Computed values

| crystal | system | theory | remark | result |
|---|---|---|---|---|
| HCl-assisted oxidation by H2O2 in water of the Ge-Si bond in a GeH(SiH3)2-SiH3 cluster representing SiGe | 3 further explicit waters, etchant at 1 mol/L, its parts already together, one-step oxidation | PBE0-D3(BJ)/SMD//B3LYP-D4 | this method missed its lab check | ΔG(separated reactants → reactant complex) at 25 °C 30.9 kJ/mol; ΔG‡ relative to separated reactants for Ge-O bond formation, Si-O bond formation, Ge-Si bond breaking, O-O bond breaking and 2 H transfers, 25 °C 124.9 kJ/mol; Gibbs free energy change from the separated reactants to the product complex at 25 °C -391.9 kJ/mol |
| HF-induced Si–Si bond scission in the silicon model cluster SiH2(SiH3)–SiH3 in the aqueous phase | 1 further explicit water, etchant at 1 mol/L, associative path | PBE0-D3(BJ)/SMD//B3LYP-D4 | this method missed its lab check | ΔG(separated reactants → reactant complex) at 25 °C 21.0 kJ/mol; ΔG at 25 °C from the separated reactants to the first transition state (Si–F bond formation with hydrogen transfer) 155.2 kJ/mol; Gibbs free energy of TS2 (Si–Si cleavage and H transfer) relative to the separated reactants at 25 °C 151.2 kJ/mol; Gibbs free energy change from the separated reactants to the product complex at 25 °C -27.2 kJ/mol |
| wet chemical oxidation of the Zn-S bond in ZnS (cluster model Zn(OH)(H2O)2-SH) by aqueous H2O2 | 3 further explicit waters, etchant at 1 mol/L, multistep oxidation | LC-ωPBE-D3(BJ)/SMD//B3LYP-D4 | this method missed its lab check; includes the metal's uptake of water; the metal may hold too few waters | ΔG(separated reactants → reactant complex) at 25 °C -1.1 kJ/mol; ΔG at 25 °C from the separated reactants to the first transition state (Zn–O bond formation with hydrogen transfer) 30.0 kJ/mol; free energy at 25 °C of the intermediate with the bond unbroken and a new non-aqua ligand on the metal centre, relative to the isolated reactants 3.2 kJ/mol; Gibbs energy of the second transition state relative to the separated reactants (Zn-O forms, S-O forms, Zn-S breaks, O-O breaks and H transfer, 25 °C) 150.8 kJ/mol; Gibbs free energy change from the separated reactants to the product complex at 25 °C -162.1 kJ/mol |
| Si–Si bond-breaking reaction between HF2⁻ and SiF3-Si(SiH3)(GeH3)2, a cluster model for SiGe, in water | 3 further explicit waters, etchant at 1 mol/L, associative path | r²SCAN-D4/SMD//B3LYP-D4 | this method missed its lab check | ΔG(separated reactants → reactant complex) at 25 °C 18.9 kJ/mol; Gibbs energy of activation Δ‡G for TS1 measured from the isolated reactants (formation of the Si-F bond, 25 °C) 19.9 kJ/mol; relative Gibbs energy of intermediate 1 (adduct, 25 °C, separated reactants = 0) -13.2 kJ/mol; ΔG(separated reactants → TS2) for Si–F bond formation with transfer of H at 25 °C -0.1 kJ/mol; Gibbs free energy of the second intermediate (adduct) relative to the separated reactants at 25 °C -19.2 kJ/mol; free-energy change for forming the third intermediate (cleaved bond, new group at the reaction centre) from the separated reactants at 25 °C -15.2 kJ/mol |
| NH3-assisted oxidation by H2O2 in water of the Si-Ge bond in a SiH(GeH3)(OH)-GeH3 cluster representing SiGe | 3 further explicit waters, etchant at 1 mol/L, its parts already together, multistep oxidation | PBE0-D3(BJ)/SMD//B3LYP-D4 | this method missed its lab check | ΔG(separated reactants → reactant complex) at 25 °C 12.7 kJ/mol; ΔG at 25 °C from the separated reactants to the first transition state (Si–O bond formation with hydrogen transfer) 38.3 kJ/mol; ΔG(INT) vs. separated reactants (adduct, 25 °C) 34.0 kJ/mol; G(TS2) − G(separated reactants) at 25 °C (TS2: Ge–O formation, Si–Ge and O–O cleavage, H transfer) 35.9 kJ/mol; Gibbs free energy change from the separated reactants to the product complex at 25 °C -418.5 kJ/mol |
| breaking of the W-O bond in a cluster model of WO3, WO2(OH)-OWO2OH, on reaction with HF2⁻ in the aqueous phase | 4 further explicit waters, etchant at 1 mol/L, a path on which the metal first binds the new group | ωB97M-V/C-PCM//B3LYP-D4 | this method missed its lab check; includes the metal's uptake of water; the metal may hold too few waters; forms with a further bridge, which can be much lower, were left out | ΔG(separated reactants → reactant complex) at 25 °C -114.4 kJ/mol; ΔG at 25 °C from the separated reactants to the first transition state (W–F bond formation with hydrogen transfer) -94.6 kJ/mol; G(first intermediate) − G(separated reactants) at 25 °C (intermediate with the bond intact and a new non-water group on the metal) -136.4 kJ/mol; ΔG‡(TS2) with respect to the separated reactants for W–F bond formation at 25 °C -105.2 kJ/mol; relative Gibbs energy ΔG of INT2 (bond uncleaved, incoming non-water group bound to the metal, 25 °C, separated reactants as zero) -163.7 kJ/mol; ΔG(TS3, H transfer) vs. separated reactants at 25 °C -92.3 kJ/mol |
| the aqueous cleavage of the Si-O bond of Si(OSi(OH)3)2(OH)-OSi(OH)3 (a cluster model of SiO2) by water (helped by H3PO4) | 3 further explicit waters, etchant at 1 mol/L, associative path | ωB97M-V/SMD//B3LYP-D4 | this method missed its lab check | ΔG(separated reactants → reactant complex) at 25 °C 7.0 kJ/mol; Gibbs energy of activation Δ‡G for TS1 measured from the isolated reactants (formation of the Si-O bond, 25 °C) 61.4 kJ/mol; relative Gibbs energy of intermediate 1 (adduct, 25 °C, separated reactants = 0) 60.0 kJ/mol; Gibbs free energy of the second intermediate (adduct) relative to the separated reactants at 25 °C 68.4 kJ/mol; Gibbs energy ΔG of the Si–O bond-breaking transition state TS3 at 25 °C referenced to infinitely separated reactants 80.6 kJ/mol; Gibbs free energy change from the separated reactants to the product complex at 25 °C 28.7 kJ/mol |
| bond-breaking attack of HF with H3O⁺ on the Si–Si bond of the Si model cluster SiHF2-SiH3 in water | 3 further explicit waters, etchant at 1 mol/L, its parts already together, associative path | r²SCAN-D4/SMD//B3LYP-D4 | this method missed its lab check | ΔG(separated reactants → reactant complex) at 25 °C 32.5 kJ/mol; Gibbs energy of activation Δ‡G for TS1 measured from the isolated reactants (formation of the Si-F bond, 25 °C) 34.9 kJ/mol; ΔG(INT) vs. separated reactants (adduct, 25 °C) 36.5 kJ/mol; Gibbs free energy of TS2 (Si–Si cleavage and H transfer) relative to the separated reactants at 25 °C 107.9 kJ/mol; Gibbs free energy change from the separated reactants to the product complex at 25 °C -80.4 kJ/mol |
| Ge(GeH3)(OH)F-GeH3 + H2O2 reaction in water (Ge–Ge bond oxidation, Ge cluster model) | 3 further explicit waters, etchant at 1 mol/L, multistep oxidation | r²SCAN-D4/SMD//B3LYP-D4 | this method missed its lab check | ΔG(separated reactants → reactant complex) at 25 °C 13.2 kJ/mol; ΔG(separated reactants → TS1) for Ge-O formation with 2 H transfers at 25 °C 45.2 kJ/mol; ΔG(INT) vs. separated reactants (adduct, 25 °C) 47.5 kJ/mol; G(TS2) − G(separated reactants) at 25 °C (TS2: Ge–O formation, Ge–Ge and O–O cleavage) 69.6 kJ/mol; Gibbs free energy change from the separated reactants to the product complex at 25 °C -359.2 kJ/mol |
| hydrolysis of the Si–O bond of Si(CH3)F2-OSiH3 (a low-k organosilicate cluster model) in aqueous solution | 3 further explicit waters, in pure water, associative path | PBE0-D3(BJ)/SMD//B3LYP-D4 | this method missed its lab check | ΔG(separated reactants → reactant complex) at 25 °C 24.3 kJ/mol; Gibbs energy of activation Δ‡G for TS1 measured from the isolated reactants (formation of the Si-O bond, 25 °C) 49.2 kJ/mol; ΔG(INT) vs. separated reactants (adduct, 25 °C) 46.2 kJ/mol; ΔG_TS2 (Si-O breaking + 3 H transfers, T = 25 °C, relative to the free reactants) 70.2 kJ/mol; Gibbs free energy change from the separated reactants to the product complex at 25 °C 24.6 kJ/mol |
| breaking of the In-P bond in a cluster model of InP, In(OH)2(H2O)-PH2, on reaction with OH⁻ in the aqueous phase | 6 further explicit waters, etchant at 1 mol/L, hydrolysis | ωB97M-V/C-PCM//B3LYP-D4 | this method missed its lab check; includes the metal's uptake of water; the metal may hold too few waters | ΔG(separated reactants → reactant complex) at 25 °C -63.5 kJ/mol; Gibbs energy of the first transition state relative to the separated reactants, In-P breaks, 25 °C 35.0 kJ/mol; relative Gibbs energy of the intermediate with respect to the separated reactants, with the bond broken and no new group other than water on the metal, at 25 °C 24.2 kJ/mol; G_rel of the 2nd TS (H transfer, 25 °C, reference: reactants at infinite separation) 26.4 kJ/mol; Gibbs free energy change from the separated reactants to the product complex at 25 °C -25.9 kJ/mol |
| HF-induced Si–Si bond scission in the silicon model cluster SiH(SiH3)2–SiH3 in the aqueous phase | 1 further explicit water, etchant at 1 mol/L, associative path | ωB97M-V/C-PCM//B3LYP-D4 | this method missed its lab check | ΔG(separated reactants → reactant complex) at 25 °C 32.1 kJ/mol; ΔG at 25 °C from the separated reactants to the first transition state (Si–F bond formation with hydrogen transfer) 183.2 kJ/mol; ΔG(INT) vs. separated reactants (adduct, 25 °C) 176.3 kJ/mol; Gibbs free energy of TS2 (Si–Si cleavage and H transfer) relative to the separated reactants at 25 °C 187.0 kJ/mol; Gibbs free energy change from the separated reactants to the product complex at 25 °C -46.1 kJ/mol |
| the aqueous oxidation of the Si-Si bond of Si(SiH3)2F-SiH3 (a cluster model of silicon) by peracetic acid with HF | 3 further explicit waters, etchant at 1 mol/L, its parts already together, multistep oxidation | ωB97M-V/C-PCM//B3LYP-D4 | this method missed its lab check | ΔG(separated reactants → reactant complex) at 25 °C 24.7 kJ/mol; ΔG(INT) vs. separated reactants (adduct, 25 °C) 57.0 kJ/mol; Gibbs free energy of TS2 (Si–O bond formation, Si–Si and O–O bond cleavage, 3 H transfers) relative to the separated reactants at 25 °C 99.7 kJ/mol; Gibbs free energy change from the separated reactants to the product complex at 25 °C -498.8 kJ/mol |
| the aqueous oxidation of the Ge-H bond of GeH2(GeH3)-H (a cluster model of germanium) by H2O2 with F⁻ | 3 further explicit waters, etchant at 1 mol/L, its parts already together, one-step oxidation | LC-ωPBE-D3(BJ)/SMD//B3LYP-D4 | this method missed its lab check | ΔG(separated reactants → reactant complex) at 25 °C 21.2 kJ/mol; ΔGTS relative to separated reactants, Ge-O formation, H-O formation, Ge-H scission, O-O scission and H transfer, 25 °C 191.9 kJ/mol; Gibbs free energy change from the separated reactants to the product complex at 25 °C -339.2 kJ/mol |
| aqueous cleavage of the Si-Sb bond of Si(OH)3-SbH2 (a cluster model of antimony-doped silicon) by HF | 3 further explicit waters, etchant at 1 mol/L, associative path | ωB97M-V/SMD//B3LYP-D4 | this method missed its lab check | ΔG(separated reactants → reactant complex) at 25 °C 23.2 kJ/mol; ΔG(separated reactants → TS1) for Si-F formation with 2 H transfers at 25 °C 54.2 kJ/mol; relative Gibbs energy of intermediate 1 (adduct, 25 °C, separated reactants = 0) 39.8 kJ/mol; ΔG(isolated reactants → transition state 2) for cleavage of the Si–Sb bond at 25 °C 46.6 kJ/mol; Gibbs free energy of the second intermediate (bond cleaved, new group on the central atom) relative to the separated reactants at 25 °C 14.1 kJ/mol; ΔG(TS3, H transfer) vs. separated reactants at 25 °C 16.9 kJ/mol |
| aqueous-phase scission of the gallium–oxygen bond in Ga(OH)F(H2O)-OGa(OH)2(H2O) (a molecular model for Ga2O3) by HF | 3 further explicit waters, etchant at 1 mol/L, a path on which the metal first binds the new group | ωB97M-V/SMD//B3LYP-D4 | this method missed its lab check; includes the metal's uptake of water; the metal may hold too few waters; forms with a further bridge, which can be much lower, were left out | ΔG(separated reactants → reactant complex) at 25 °C -28.7 kJ/mol; ΔG at 25 °C from the separated reactants to the first transition state (Ga–F bond formation with hydrogen transfer) 4.5 kJ/mol; Gibbs free energy change from the separated reactants to the product complex at 25 °C -29.3 kJ/mol |
| breaking of the Sc-O bond in a cluster model of Sc2O3, Sc(OH)2(H2O)-OSc(OH)2(H2O), on reaction with HF2⁻ in the aqueous phase | 3 further explicit waters, etchant at 1 mol/L, a path on which the metal first binds the new group | PBE0-D3(BJ)/SMD//B3LYP-D4 | this method missed its lab check; includes the metal's uptake of water; the metal may hold too few waters; forms with a further bridge, which can be much lower, were left out | ΔG(separated reactants → reactant complex) at 25 °C -60.5 kJ/mol; Gibbs energy of activation Δ‡G for TS1 measured from the isolated reactants (formation of the Sc-F bond, 25 °C) -25.0 kJ/mol; Gibbs energy ΔG of the Sc–O bond-breaking transition state TS3 at 25 °C referenced to infinitely separated reactants -70.5 kJ/mol |
| aqueous-phase scission of the silicon–oxygen bond in Si(OH)2F-OSiH3 (a molecular model for SiO2) by HF | 2 further explicit waters, etchant at 1 mol/L, associative path | PBE0-D3(BJ)/SMD//B3LYP-D4 | this method missed its lab check | ΔG(separated reactants → reactant complex) at 25 °C 13.6 kJ/mol; ΔG(separated reactants → TS1) for Si-F formation with 2 H transfers at 25 °C 48.3 kJ/mol; relative Gibbs energy of intermediate 1 (adduct, 25 °C, separated reactants = 0) 31.8 kJ/mol; G_rel of the 2nd TS (H transfer, 25 °C, reference: reactants at infinite separation) 35.6 kJ/mol; Gibbs free energy of the second intermediate (adduct) relative to the separated reactants at 25 °C 38.2 kJ/mol; Gibbs energy ΔG of the Si–O bond-breaking transition state TS3 at 25 °C referenced to infinitely separated reactants 43.8 kJ/mol |
| Zr(OSiH3)2(OH)-OSiH3 + OH⁻ reaction in water (Zr–O bond breaking, Zr silicate cluster model) | 3 further explicit waters, etchant at 1 mol/L, hydrolysis | r²SCAN-D4/SMD//B3LYP-D4 | this method missed its lab check; includes the metal's uptake of water; the metal may hold too few waters; forms with a further bridge, which can be much lower, were left out | ΔG(separated reactants → reactant complex) at 25 °C -65.7 kJ/mol; Gibbs free energy change from the separated reactants to the product complex at 25 °C -41.5 kJ/mol |
| germanium–germanium bond cleavage of Ge(OH)3–GeH3 by acid hydrolysis with H3O⁺ in water, modelling germanium | 3 further explicit waters, etchant at 1 mol/L, associative path | ωB97M-V/SMD//B3LYP-D4 | this method missed its lab check; probably too high, as the hydronium must stay beside the bond | ΔG(separated reactants → reactant complex) at 25 °C 22.0 kJ/mol; ΔG at 25 °C from the separated reactants to the first transition state (Ge–O bond formation with hydrogen transfer) 42.4 kJ/mol; relative Gibbs energy of intermediate 1 (adduct, 25 °C, separated reactants = 0) 41.3 kJ/mol; Gibbs free energy change from the separate reactants to transition state 2 (Ge–Ge bond rupture with 2 H transfers) at 25 °C 208.1 kJ/mol; Gibbs free energy of the second intermediate (bond cleaved, new group on the central atom) relative to the separated reactants at 25 °C 207.6 kJ/mol; Gibbs free energy change from the separated reactants to the product complex at 25 °C 41.0 kJ/mol |
| aqueous-phase scission of the germanium–oxygen bond in GeH(SiH3)2-OH (a molecular model for SiGe) by HF | 3 further explicit waters, etchant at 1 mol/L, associative path | PBE0-D3(BJ)/SMD//B3LYP-D4 | this method missed its lab check | ΔG(separated reactants → reactant complex) at 25 °C 13.3 kJ/mol; ΔG(separated reactants → TS1) for Ge-F formation with 4 H transfers at 25 °C 61.9 kJ/mol; ΔG(INT) vs. separated reactants (adduct, 25 °C) 12.9 kJ/mol; Gibbs free energy change from the separated reactants to the product complex at 25 °C 12.8 kJ/mol |
| Si-N cleavage reaction in silicon nitride wet etching by aqueous HF2⁻ (model cluster SiF3-NHSiF3) | 3 further explicit waters, etchant at 1 mol/L, associative path | PBE0-D3(BJ)/SMD//B3LYP-D4 | this method missed its lab check | ΔG(separated reactants → reactant complex) at 25 °C 22.1 kJ/mol; Gibbs energy of activation Δ‡G for TS1 measured from the isolated reactants (formation of the Si-O bond, 25 °C) 26.2 kJ/mol; relative Gibbs energy of intermediate 1 (adduct, 25 °C, separated reactants = 0) -21.9 kJ/mol; Gibbs free energy of the second intermediate (adduct) relative to the separated reactants at 25 °C -23.9 kJ/mol; free-energy change from the separated reactants to the third transition state at 25 °C (formation of the Si-F bond and transfer of 2 H) 18.9 kJ/mol; Gibbs energy of the third reaction intermediate (adduct) minus the summed Gibbs energies of the individual reactants at 25 °C -15.8 kJ/mol |
| the aqueous cleavage of the Ge-H bond of GeH3-H by F⁻ with NH4⁺ | 3 further explicit waters, etchant at 1 mol/L, its parts already together, direct path with no adduct | PBE0-D3(BJ)/SMD//B3LYP-D4 | this method missed its lab check | ΔG(separated reactants → reactant complex) at 25 °C 27.1 kJ/mol; ΔG(separated reactants → TS) at 25 °C for Ge–H rupture accompanied by Ge–F formation and H transfer 140.9 kJ/mol; Gibbs free energy change from the separated reactants to the product complex at 25 °C 51.2 kJ/mol |
| the aqueous oxidation of the Si-H bond of Si(SiH3)3-H (a cluster model of silicon) by H2O2 | 1 further explicit water, etchant at 1 mol/L, multistep oxidation | r²SCAN-D4/SMD//B3LYP-D4 | this method missed its lab check | ΔG(separated reactants → reactant complex) at 25 °C 28.1 kJ/mol; Gibbs energy of activation Δ‡G for TS1 measured from the isolated reactants (formation of the Si-O bond, 25 °C) 138.0 kJ/mol; ΔG(INT) vs. separated reactants (adduct, 25 °C) 127.3 kJ/mol; free energy of the second transition state (formation of the H-O bond with cleavage of the Si-H and O-O bonds) with respect to the isolated reactants at 25 °C 125.6 kJ/mol; Gibbs free energy change from the separated reactants to the product complex at 25 °C -378.1 kJ/mol |